Calculated properties

* CaFe$_2$P$_2$ [I4/mmm]: PBEsol lowest Γ-point optical vibrational wavenumber 204 cm-1, ω$_{max}$(Γ) without LO-TO splitting 427 cm-1, root-mean-square vibrational frequency 295 cm-1
* Pt3Ga7 [Im-3m]: PBEsol, quasi-harmonic to first order direction-averaged linear CTE at 300 K from PBEsol 10.7 ×10⁻⁶ K⁻¹, DFT-PBEsol average linear TEC in the range 300–1000 K 11.1 ×10⁻⁶ K⁻¹, GGA-PBEsol mean Grüneisen coefficient at 300 K 1.71, α$_V$ B$_T$ (300 K, PBEsol) 4.06 MPa/K
* rhombohedral CsF$_3$Pb: an optimally tuned hybrid (PBE-based, with a spin-orbit correction) theoretical direct–fundamental bandgap difference (optimally tuned hybrid functional) 0.04 eV
* K2BrClF2 [Cmcm]: r2SCAN+rVV10 V/N 30.0 A^3/atom